- ZnPtMgY in No. 216: DFT (r2SCAN) Re(ε) at 633 nm -7.2, imaginary permittivity ε″ at 633 nm 5.2